Calculated properties

At the binary-encounter-Bethe (BEB) theory on G0W0 levels//ωB97X-D3(BJ) level, gaseous LaCp2(SiH3) (name: bis(cyclopentadienyl)(silyl)lanthanum) (remark: not checked against measurements) shows a peak total electron-impact ionization cross section of 36.1 Å² and an electron energy at the peak of the ionization cross section of 65 eV.